Simulation summary

InGaS2, two-dimensional structure by DFT (PBE) → calculated band gap 2.1 eV
Sn2Ge4Se3Te3 in Cm, (010) face, 6.3 Å thick film by DFT (PBEsol) → calculated band gap 0.5 eV
ZrTi3Si4 in Pm, V substituting for Ti (site 3 of 3), 16.7% V by DFT (PBEsol) → density of states within about 0.4 eV of the Fermi level 0.465 states/eV per atom
ZrSn2GeO8 in I-4 by DFT (PBEsol) → volume 11 Å³ per atom